Calculated properties

1. the gas-phase oxidative addition Rh(C2H4)2(acac) + SiH2Cl2 → Rh(SiH2Cl)(C2H4)2(acac)Cl, acac: acetylacetonate: r2SCAN-D4//ωB97X-D3(BJ) (remark: the same calculation in ωB97M-V missed its lab check on activation energies; part of the path wasn't followed, so the barrier may be higher) Δ‡H at 298 K (singlet PES, referenced to separated reactants) 52.2 kJ/mol
2. gas-phase formation of SiCl3OCH2CH3 and H2 from SiHCl3 and CH3CH2OH by protonolysis: CCSD(T)//ωB97X-D3(BJ) (remark: the same calculation in ωB97M-V missed its lab check on activation energies) Δ‡H at 298 K (singlet PES, referenced to separated reactants) 117.5 kJ/mol
3. gas-phase formation of PH2SiH2I and HI from SiH2I2 and PH3 by protonolysis: PW6B95-D3(BJ)//ωB97X-D3(BJ) (remark: the same calculation in ωB97M-V missed its lab check on activation energies) Δ‡H at 298 K (singlet PES, referenced to separated reactants) 99.0 kJ/mol
4. gas-phase ligand exchange Sb(N(CH3)2)3 + AlH3 → SbH(N(CH3)2)2 + AlH2(N(CH3)2): ωB97M-V//ωB97X-D3(BJ) (remark: not checked against measurements) Δ‡H at 298 K (singlet PES, referenced to separated reactants) -82.5 kJ/mol
5. gas-phase ligand exchange between Ni(CH2CHCH2)Cp and GeH4 to form NiHCp and GeH3CH2CHCH2: r2SCAN-D4//ωB97X-D3(BJ) (remark: not checked against measurements; the saddle lies below the separated products) activation enthalpy at 298 K relative to the separated reactants on the triplet surface 131.6 kJ/mol
6. gas-phase formation of BBr2OCH(CH3)2 and HBr from BBr3 and CH3CH(CH3)OH by protonolysis: PW6B95-D3(BJ)//ωB97X-D3(BJ) (remark: the same calculation in ωB97M-V missed its lab check on activation energies) Δ‡H at 298 K (singlet PES, referenced to separated reactants) 3.2 kJ/mol
7. the gas-phase protolysis Ti(NH2)Cl3 + NH3 → Ti(NH2)2Cl2 + HCl: PBE0-D3(BJ)//ωB97X-D3(BJ) (remark: the same calculation in ωB97M-V missed its lab check on activation energies; the saddle lies below the separated products) Δ‡H at 298 K (singlet PES, referenced to separated reactants) 48.3 kJ/mol
8. gas-phase oxidative addition Ir(C2H4)(acac) + CH3OH -> IrH(C2H4)(CH3O)(acac) (acac = acetylacetonate), acac: acetylacetonate: r2SCAN-D4//ωB97X-D3(BJ) (remark: the same calculation in ωB97M-V missed its lab check on activation energies) Δ‡H at 298 K (singlet PES, referenced to separated reactants) -79.7 kJ/mol
9. gas-phase protolysis NbCp(CO)4 + HI → NbI(CO)4 + CpH: PW6B95-D3(BJ)//ωB97X-D3(BJ) (remark: the same calculation in ωB97M-V missed its lab check on activation energies) Δ‡H at 298 K (singlet PES, referenced to separated reactants) 115.4 kJ/mol
10. the gas-phase protolysis TaH2Br3 + H2 → TaH3Br2 + HBr: PBE0-D3(BJ)//ωB97X-D3(BJ) (remark: the same calculation in ωB97M-V missed its lab check on activation energies; the saddle lies below the separated products) Δ‡H at 298 K (singlet PES, referenced to separated reactants) 131.8 kJ/mol
11. gas-phase protolysis Al(CH3CH(CH3)O)(CH3)(NH2) + NH3 → Al(CH3CH(CH3)O)(NH2)2 + CH4: PW6B95-D3(BJ)//ωB97X-D3(BJ) (remark: the same calculation in ωB97M-V missed its lab check on activation energies) Δ‡H at 298 K (singlet PES, referenced to separated reactants) 37.5 kJ/mol
12. gas-phase reaction between SiF4 and SiF2 yielding the insertion product SiF3SiF3: PBE0-D3(BJ)//ωB97X-D3(BJ) (remark: the same calculation in ωB97M-V missed its lab check on activation energies) Δ‡H at 298 K (singlet PES, referenced to separated reactants) 66.8 kJ/mol